Simulation summary

[RPBE on r²SCAN+rVV10 geometries] ferroelectric o-phase (Pca21) Hf0.5Zr0.5O2 (001) layer between two grounded Mo (110) contacts, 8 cation planes thick, ordered alloy, bcc Mo strained to fit the film, abrupt single-domain model, polarization counted from cubic fluorite, with 1/2 O removed and 1/2 F added for each outermost cation at its top interface, polarized toward the top interface (remark: not checked against measurements; includes any change in the interface's reconstruction): energy change from the stoichiometric interface (relative to O2 and F2 at 0 K, uncorrected) = 0.15 eV per O replaced
[r²SCAN+rVV10] ferroelectric o-phase (Pca21) Hf0.5Zr0.5O2 (001) layer between two grounded W (110) contacts, 8 cation planes thick, ordered alloy, bcc W strained to fit the film, abrupt single-domain model, polarization counted from cubic fluorite, with 1/2 O removed and 1/2 F added for each outermost cation at its top interface, polarized away from the top interface (remark: not checked against measurements; includes any change in the interface's reconstruction): energy change from the stoichiometric interface (relative to O2 and F2 at 0 K, uncorrected) = 0.43 eV per O replaced